{"formula": "SrY2PtO6", "sg": "P21/c", "xc": "DFT (r2SCAN)", "me* [m_0]": 2.20}
{"formula": "LaCdPO", "sg": "R-3m", "xc": "DFT (r2SCAN)", "me* [m_0]": 0.69}
{"formula": "Ba2CdCl6", "sg": "P21/c", "xc": "r²SCAN+rVV10", "me* [m_0]": 0.67}
{"formula": "PbYbBr4", "sg": "P2/m", "xc": "r²SCAN+rVV10", "me* [m_0]": 0.85}
{"formula": "CuV2F12", "sg": "P-1", "xc": "r²SCAN+rVV10", "me* [m_0]": 14.00}
{"formula": "Na3FeRh2O6", "sg": "C2/m", "xc": "r²SCAN+U", "me* [m_0]": 40.00}
{"formula": "CoFe(PO4)2", "sg": "P1", "xc": "r²SCAN+U", "me* [m_0]": 11.00}
{"formula": "KLaGeSe4", "sg": "P21", "xc": "r²SCAN+rVV10", "me* [m_0]": 0.99}
{"formula": "SrPbHgO2Cl2", "sg": "Cm", "xc": "DFT (r2SCAN)", "me* [m_0]": 0.80}
{"formula": "Cu2SnSeS2", "sg": "Cmc21", "xc": "HSE06 + spin-orbit coupling", "me* [m_0]": 0.13}
{"formula": "Rb2LiCdBr5", "sg": "Cmc21", "xc": "r²SCAN+rVV10", "me* [m_0]": 0.45}
{"formula": "La3YV4O16", "sg": "C222", "xc": "DFT (r2SCAN)", "me* [m_0]": 1.30}